{"compound": "Sn2Ge2RuP4", "space_group": "P1, no. 1", "method": "HSE", "energy of formation [eV/atom]": -0.22}
{"compound": "chalcopyrite MgSiAs2", "space_group": "I-42d", "system": "Pt substituting for Si, 1 in 16", "method": "GGA-PBEsol", "substitution energy [eV]": 1.70}
{"compound": "Ti3MoAl2", "space_group": "P-3m1, no. 164", "method": "r2SCAN+rVV10", "volume [Å³/atom]": 15.8}
{"compound": "Mo3RuN4", "space_group": "P-6m2, no. 187", "method": "PET-OMat-S (machine-learned potential)", "shear modulus (Hill average) [GPa]": 141.6, "Young's modulus (Hill average) [GPa]": 370.5, "elastic constant C11 [GPa]": 523.1, "elastic constant C12 [GPa]": 221.7, "elastic constant C13 [GPa]": 193.9, "elastic constant C33 [GPa]": 636.4}
{"compound": "Au7CuIn2Sb2", "space_group": "Fmmm, no. 69", "system": "Ag replacing Au (6-fold site), 1 out of 14", "method": "optPBE-vdW", "substitution energy [eV]": 0.53}
{"compound": "kesterite CZTS", "system": "Co replacing Zn, 1 out of 4", "method": "r²SCAN", "substitution energy [eV]": 0.79}
{"compound": "NbRh", "space_group": "Pmma, no. 51", "system": "Ni replacing Rh (site 2 of 2), 1 out of 12", "method": "GGA-PBEsol", "substitution energy [eV]": 0.57}
{"compound": "In2PBi", "space_group": "I-42d", "system": "Sn substituting for Bi, 1 in 8", "method": "r²SCAN", "substitution energy [eV]": 0.71}